[HSE] W3CuAl2 in P2/m (remark: doubtful: it includes the strain energy of another functional's geometry): ΔH_f = 0.2 eV/atom
[PBEsol+SOC] LaLuH4 in No. 123, 1/1 superlattice (remark: doubtful: it includes the strain energy of another functional's geometry): ΔH_f = -0.7 eV/atom
[DFT-LDA] Cd2Cl3Br in Pmm2: ΔH_f = -1.2 eV/atom
[MACE-MPA-0 (machine-learned potential)] BeHgMg2S4 in No. 160: ΔH_f = -0.9 eV/atom
[HSE] InSnGaF6 in No. 143 (remark: doubtful: it includes the strain energy of another functional's geometry): ΔH_f = -2.3 eV/atom
[HSE] K2CdPbO4 in No. 10: ΔH_f = -1.2 eV/atom
[r²SCAN] GaBAsSb in No. 9: ΔH_f = 0.0 eV/atom
[HSE] Hg3SeTe2 in P3m1 (remark: doubtful: it includes the strain energy of another functional's geometry): ΔH_f = -0.3 eV/atom
[GGA-PBEsol] TaNb2Mo3 in P4/mmm: ΔH_f = -0.2 eV/atom
[HSE] Ga2Al2Sb3P7 in Imm2: ΔH_f = -0.1 eV/atom
[r2SCAN+SOC] Ga7PSb6 in No. 119: ΔH_f = -0.2 eV/atom
[GGA-PBEsol] Nb2Co3Rh3 in Fmmm: ΔH_f = -0.3 eV/atom
[GGA-PBEsol] NbPd2Cu in No. 123: ΔH_f = 0.0 eV/atom
[HSE] K2HfNbO6 in Fm-3m (remark: doubtful: it includes the strain energy of another functional's geometry): ΔH_f = -2.5 eV/atom
[rev-vdW-DF2] CuGaSe2 in No. 156: ΔH_f = -0.4 eV/atom; vs expt.: CuGaSe2 (I-42d): formation enthalpy -316.6 kJ/mol
[rVV10] WReSSe3 in No. 31: ΔH_f = -0.4 eV/atom